DFT-r2SCAN gives Cr2DySi2 in I4/mmm, #139 a spectral reflectance R(λ) at 450 nm of 41 %, a spectral reflectance R(λ) at 550 nm of 51 %, a spectral reflectance R(λ) at 633 nm of 54 % and a spectral reflectance R(λ) at 650 nm of 52 %.
DFT-r2SCAN predicts that Pd2IrMg3 in Cmmm, #65 has a spectral reflectance R(λ) at 450 nm of 56 %, a spectral reflectance R(λ) at 550 nm of 61 %, a spectral reflectance R(λ) at 633 nm of 64 % and a spectral reflectance R(λ) at 650 nm of 64 %.
DFT-r2SCAN gives InRuCa4 in C2/c, #15 a spectral reflectance R(λ) at 450 nm of 51 %, a spectral reflectance R(λ) at 550 nm of 52 %, a spectral reflectance R(λ) at 633 nm of 56 % and a spectral reflectance R(λ) at 650 nm of 56 %.
r2SCAN+rVV10 gives ordered SnTe0.2S0.8 in C2/m, #12 a spectral reflectance R(λ) at 450 nm of 62 %, a spectral reflectance R(λ) at 550 nm of 59 %, a spectral reflectance R(λ) at 633 nm of 58 % and a spectral reflectance R(λ) at 650 nm of 58 %.
DFT-r2SCAN gives LaPt4Sn2 in I4/mcm a spectral reflectance R(λ) at 450 nm of 50 %, a spectral reflectance R(λ) at 550 nm of 51 %, a spectral reflectance R(λ) at 633 nm of 53 % and a spectral reflectance R(λ) at 650 nm of 53 %.
DFT-r2SCAN predicts that PdNiZr2 in Amm2, #38 has a spectral reflectance R(λ) at 450 nm of 49 %, a spectral reflectance R(λ) at 550 nm of 51 %, a spectral reflectance R(λ) at 633 nm of 53 % and a spectral reflectance R(λ) at 650 nm of 54 %.
DFT-r2SCAN predicts that ordered Sr0.5Ca0.5 in P4/nmm, #129 has a spectral reflectance R(λ) at 450 nm of 59 %, a spectral reflectance R(λ) at 550 nm of 75 %, a spectral reflectance R(λ) at 633 nm of 76 % and a spectral reflectance R(λ) at 650 nm of 75 %.
DFT-r2SCAN predicts that Mg4InGa in C2/m has a spectral reflectance R(λ) at 450 nm of 86 %, a spectral reflectance R(λ) at 550 nm of 85 %, a spectral reflectance R(λ) at 633 nm of 83 % and a spectral reflectance R(λ) at 650 nm of 82 %.
DFT-r2SCAN predicts that Sn6NiY2 in Cmmm, #65 has a spectral reflectance R(λ) at 450 nm of 54 %, a spectral reflectance R(λ) at 550 nm of 57 %, a spectral reflectance R(λ) at 633 nm of 61 % and a spectral reflectance R(λ) at 650 nm of 61 %.
DFT-r2SCAN gives Fe2MnSi in Fm-3m a spectral reflectance R(λ) at 450 nm of 54 %, a spectral reflectance R(λ) at 550 nm of 50 %, a spectral reflectance R(λ) at 633 nm of 49 % and a spectral reflectance R(λ) at 650 nm of 49 %.
r2SCAN+rVV10 predicts that PdPbAg2Br8 in P2/m, #10 has a spectral reflectance R(λ) at 450 nm of 12 %, a spectral reflectance R(λ) at 550 nm of 24 %, a spectral reflectance R(λ) at 633 nm of 32 % and a spectral reflectance R(λ) at 650 nm of 33 %.
DFT-r2SCAN predicts that ZnIrHf2 in P21/m, #11 has a spectral reflectance R(λ) at 450 nm of 42 %, a spectral reflectance R(λ) at 550 nm of 52 %, a spectral reflectance R(λ) at 633 nm of 52 % and a spectral reflectance R(λ) at 650 nm of 52 %.